Computed values

gaseous Co(CO)2(NO)(PMe3) (name: dicarbonyl(nitrosyl)(trimethylphosphine)cobalt) was studied in ωB97X-D3(BJ), where its net Hirshfeld charge on the Co atom equals -0.06 e, its Hirshfeld charge on each CO ligand equals -0.03 e, its Hirshfeld charge on the nitrosyl ligand equals -0.17 e and its Hirshfeld fragment charge of PMe3 equals 0.29 e. Within ωB97X-D3(BJ), gaseous CoFCl(tmeda)⁻ (triplet, in loosely held pieces, anion of: chlorofluoro(tetramethylethylenediamine)cobalt) is found to have a net Hirshfeld charge on the Co atom of -0.05 e, a net Hirshfeld charge on the F atom of -0.40 e, a net Hirshfeld charge on the Cl atom of -0.43 e, a Hirshfeld spin density on Co of 1.93, a Hirshfeld spin density on F of 0.04 and a Hirshfeld spin density on Cl of 0.04.